We ran r2SCAN with HSE06 band edges on substitutional vanadium on the Be site in wurtzite BeO (space group P6₃mc) (remark: less sure for a partly filled d or f shell; the host's gap may be too narrow; this method missed its lab check) and found that its trap level E_t − E_v (2+/+) is 2.29 eV, its trap depth E_c − E_t (2+/+) is 7.28 eV, its trap level E_t − E_v (+/0) is 5.41 eV, its trap depth E_c − E_t (+/0) is 4.16 eV, its trap level E_t − E_v (0/-) is 7.54 eV and its trap depth E_c − E_t (0/-) is 2.02 eV.
We ran B2GP-PLYP-D3(BJ)//ωB97X-D3(BJ) on the gas-phase dissociative electron attachment e⁻ + WO2(OiPr)2 → WO(OiPr)2 + O⁻ (remark: not checked against measurements) and found that its thermochemical onset at 0 K is 5.74 eV.
We ran harmonic transition-state theory on r2SCAN+rVV10//rev-vdW-DF2 on the reaction Rh(chd)* → Rh(cyclo[CH2CHCHCHCHCH])* + H* on Rh(111) (chd: 1,3-cyclohexadiene) (remark: the same calculation in rev-vdW-DF2 missed its lab check on barriers; the slab's lower magnetic state isn't used) and found that its base-10 logarithm of the forward reaction rate constant in s⁻¹ at 200 °C is 7.5, its base-10 logarithm of the forward reaction rate constant in s⁻¹ at 300 °C is 8.3, its base-10 logarithm of the forward reaction rate constant in s⁻¹ at 400 °C is 8.8 and its log10 of the reverse rate coefficient in s⁻¹ per surface site at 300 °C, for unit coverages of the reacting species is 2.3.
We ran r2SCAN + T-matrix and Boltzmann transport on substitutional Sn on the Ga site in ZB GaAs (charge state +1, free-carrier scattering neglected) (remark: this method missed its lab check on dopants that give free carriers; the defect's scattering is probably a little low) and found that its critical defect density n_c for a 10% loss of lattice thermal conductivity (LTC) at room temperature is 4.5e+19 cm^-3 and its critical defect density n_c for a 50% loss of lattice thermal conductivity (LTC) at room temperature is 7.3e+20 cm^-3.